Simulation summary

Compound & Space group & Case & experimental value & Functional & Remark & Result \\
\hline
CaPd2Sn & C2/m & - & - & HSE06 & - & density of states within about 0.4 eV of the Fermi level 0.400 states/eV per atom \\
K₃H₂Br & #164 & - & - & PBEsol+D3(BJ)-ATM & - & elastic constant C33 25.44 GPa; elastic constant C44 14.19 GPa; Poisson's ratio (Hill average) 0.233; longitudinal speed of sound in a polycrystal 3.647 km/s; transverse speed of sound in a polycrystal 2.151 km/s; elastic Debye temperature 243.0 K \\
Ca₂MgS₃ & #9 & - & - & HSEsol & - & calculated band gap 4.4 eV \\
ilmenite-type zinc metatitanate & - & - & band gap = 3.06 eV & PBE0 & - & calculated band gap 5.5 eV \\
Na₃Sr₃AsSb₂ & #189 & at 6 GPa & - & PBEsol & without LO-TO splitting & highest zone-center phonon frequency 243 cm⁻¹ \\
Na₆AsPS₈ & #6 & - & - & r2SCAN & doubtful & hole mass (harmonic mean over directions) 4.894 m_e \\
ZnSi & R-3m & - & - & MACE-MPA-0 (machine-learned potential) & - & lowest optical phonon at the zone centre (negative if imaginary) -64.82 cm⁻¹ \\
Mn₃AgN & #115 & - & - & HSE06 & - & calculated band gap 0.0 eV \\
Ir₂C & #58 & - & - & HSE06 & - & lowest optical phonon at the zone centre (negative if imaginary) 72.54 cm⁻¹ \\
ScNiSi & #189 & - & - & HSE06 & doubtful: it includes the strain energy of another functional's geometry & formation energy -0.8 eV per atom \\
MgIr₂Ga & #123 & +1.5% biaxial strain in the (100) plane & - & r2SCAN & - & density of states within about 0.2 eV of the Fermi level 0.258 states/eV per atom; mean Fermi velocity 9.347 10⁵ m/s; energy relative to the unstrained cell 7.161 meV/atom; mean in-plane stress, positive in tension 5.332 GPa \\
TaCrIr₁₀ & #12 & - & - & SevenNet-0 (machine-learned potential) & - & bulk modulus 311 GPa \\
MnHfBr6 & R-3 & - & - & HISS & - & volume 29 Å³ per atom \\
Zr₂HfIn₃ & #123 & - & - & r2SCAN+SOC & - & volume 22 Å³ per atom \\
GaB2NAs2 & P3m1 & - & - & PBEsol+D4+SOC & - & calculated band gap 0.0 eV \\
Na2YAsO4 & P2/m & - & - & r2SCAN & - & mean electron effective mass 0.47 electron masses \\